Task: estimate the r2SCAN+rVV10 result for a surface Rh atom (bonded to 9 Rh, and to O of the adsorbate; 0.1 Å above the adsorbate-free surface's top heavy atom; one of 2 alike) beside intact adsorbed hexafluoroacetylacetone (enol) on bare Rh(111) surface (coverage 1.01 per nm²).
Answer: shortest Rh-Rh bond distance 2.66 angstrom, Rh-Rh bond length (max) 2.74 angstrom and d(Rh–O_ads) 2.36 angstrom